a 5-atom Re cluster on monolayer MoSe2 (lowest form found, unreacted with the surface) was studied in r2SCAN+rVV10 (remark: this method missed its lab check), where its energy per atom relative to the bulk metal equals 3.70 eV and its binding energy per atom against free atoms (positive if bound) equals 4.26 eV.

an adsorbed titanium cluster of 3 atoms on clean monoclinic HfO2(-111) (lowest form found, unreacted with the surface) was studied in rev-vdW-DF2 (remark: the same calculation in r2SCAN+rVV10 missed its lab check), where its energy per atom relative to the bulk metal equals 1.40 eV and its binding energy per atom against free atoms (positive if bound) equals 3.98 eV.

a 4-atom Pd cluster on θ-TaN(0001), with a full layer of NH in the places of the next N (lowest form found, unreacted with the surface) was studied in RPBE (remark: the same calculation in r2SCAN+rVV10 missed its lab check; a lower flat form between the capping groups may have been missed; this method wrongly makes the bulk metal magnetic; a cluster changed between flat and heaped in this method; an idealized termination), where its energy per atom relative to the bulk metal equals 1.55 eV.

Within rev-vdW-DF2, Ru 5-mer on Si(111) with a complete CH3 termination of one CH3 on every top Si atom (lowest form found, unreacted with the surface) (remark: the same calculation in r2SCAN+rVV10 missed its lab check; may include a change of the surface itself; an atom lies within the surface; the lowest form lies wholly beneath the top layer; the flat form isn't level) is found to have an energy per atom relative to the bulk metal of 0.81 eV, a binding energy per atom against free atoms (positive if bound) of 6.35 eV and an energy to split into adsorbed clusters of 3 and 2 atoms of 2.90 eV.

a 6-atom Co cluster on bare AlN(10-10) (lowest form found, unreacted with the surface) was studied in r2SCAN+rVV10 (remark: this method missed its lab check; a larger cell may hold a lower, longer shape; the flat form isn't level; the reference is hcp Co, though this method puts fcc lower), where its energy per atom relative to the bulk metal equals 1.31 eV.

Within r2SCAN+rVV10, the Co_6 cluster on α-cristobalite SiO2(101) (4.9 NH2/nm²) (lowest form found, unreacted with the surface) (remark: this method missed its lab check; may include a change of the surface itself; the surface is metastable, as it has a lower form; the reference is hcp Co, though this method puts fcc lower) is found to have an energy per atom relative to the bulk metal of 2.13 eV.

Within r2SCAN+rVV10, 2-atom Zn cluster on clean W2N(001) in the tetragonal β-Mo2N structure type (lowest form found, unreacted with the surface) (remark: this method missed its lab check; the slab's magnetism may be an artefact; the surface is metastable, as it has a lower form) is found to have an energy per atom relative to the bulk metal of -0.19 eV and a binding energy per atom against free atoms (positive if bound) of 1.87 eV.

Within r2SCAN+rVV10, Re_6 cluster on monolayer MoS2 (lowest form found, unreacted with the surface) (remark: this method missed its lab check) is found to have an energy per atom relative to the bulk metal of 3.14 eV and a binding energy per atom against free atoms (positive if bound) of 4.82 eV.

Within GGA-PBEsol, a 3-atom Ta cluster on clean beta-phase Si3N4(0001) (lowest form found, unreacted with the surface) (remark: the same calculation in r2SCAN+rVV10 missed its lab check; rests on an intact structure that is metastable against reacting with the surface; the surface is metastable, as it has a lower form) is found to have an energy per atom relative to the bulk metal of 0.71 eV and a binding energy per atom against free atoms (positive if bound) of 8.22 eV.